First-principles data

niobium dioxide (NbO$_2$) (I4$_1$/amd) by LDA → density of states N(E) averaged over approximately E$_F$ ± 0.2 eV 0.248 states/eV per atom, energy relative to the I41/a phase 25.37 meV/atom
cobalt digermanide (CoGe$_2$) (P4$_2$/mnm), +3% biaxial strain in the (001) plane, other dimensions held by HSEsol+SOC → density of states N(E) averaged over approximately E$_F$ ± 0.2 eV 0.309 states/eV per atom, strain-induced change in total energy 26.53 meV/atom, mean in-plane stress σ$_∥$ (positive = tensile) 8.403 GPa
α′-CoFe, -0.8% uniaxial strain along [001] by PBEsol+SOC → density of states N(E) averaged over approximately E$_F$ ± 0.2 eV 0.825 states/eV per atom, maximum local spin moment 2.707 μ_B, largest orbital moment magnitude on any atom 0.066 μ_B [measured: unstrained CoFe (Pm-3m): ordered moment 2.8 μB (for Fe, ordered alloy, approximate, neutron diffraction and magnetization)]
LaNiO$_2$ (P4/mmm), +0.8% uniaxial strain along [001] by LDA → density of states N(E) averaged over approximately E$_F$ ± 0.2 eV 0.326 states/eV per atom, ⟨v$_F$⟩ 4.692 10⁵ m/s, spin polarization ratio near the Fermi energy -8.63 %, maximum local spin moment 0.108 μ_B
titanium(III) sulfide (Ti$_2$S$_3$) (R$\bar{3}$), +3% uniaxial strain along [11-20] by r²SCAN → density of states N(E) averaged over approximately E$_F$ ± 0.2 eV 0.619 states/eV per atom, strain-induced change in total energy 6.650 meV/atom, σ (uniaxial, tension positive) 3.888 GPa
Rh$_3$Ni$_2$Cu (P3m1) by r²SCAN → density of states N(E) averaged over approximately E$_F$ ± 0.2 eV 1.185 states/eV per atom, spin polarization ratio near the Fermi energy -27.37 %, maximum local spin moment 0.915 μ_B
Nb$_3$Au (Pm$\bar{3}$n), +1.5% uniaxial strain along [001] by GGA-PBEsol → density of states N(E) averaged over approximately E$_F$ ± 0.2 eV 1.443 states/eV per atom, strain-induced change in total energy 3.342 meV/atom, σ (uniaxial, tension positive) 4.452 GPa
LaSm$_3$N$_4$ (Pm$\bar{3}$m), -1.2% uniaxial strain along [110] by r²SCAN (remark: doubtful: the average over energy may be far from the value at the Fermi level itself, and can even change the other way) → density of states N(E) averaged over approximately E$_F$ ± 0.2 eV 0.512 states/eV per atom